Computed values

We ran r²SCAN on the Co-Ir compound Co4Ir (space group I4/m) and found that its wavelength of the reflectance dip is 460 nm and its reflectivity at the dip wavelength is 58 %.
When AuSn3P2 (space group I4/mmm) is calculated with r²SCAN, the wavelength of the reflectance dip is 520 nm and the reflectivity at the dip wavelength is 69 %.